Simulation summary

According to r²SCAN+rVV10, pentanenitrile adsorbed on non-crystalline SiO2 with 4.1 surface OH groups per square nanometer (A = 1.45 nm² per cell) (remark: one patch of a glass that a learned potential made; the slab has a lower form) has a shortest distance from the molecule's N to the surface's H of 1.78 Å and a net Bader charge of the adsorbed molecule of 0.05 e.
At the r²SCAN+rVV10 level, bis(dimethylamino)dimethylsilane adsorbed on a-Si3N4 with 4.3 NH2/nm² and 4.3 NH/nm² (A = 1.16 nm² per cell) (remark: one patch of a glass that a learned potential made; the slab has a lower form) shows a shortest distance from the molecule's N to the surface's H of 2.31 Å and a net Bader charge of the adsorbed molecule of -0.01 e.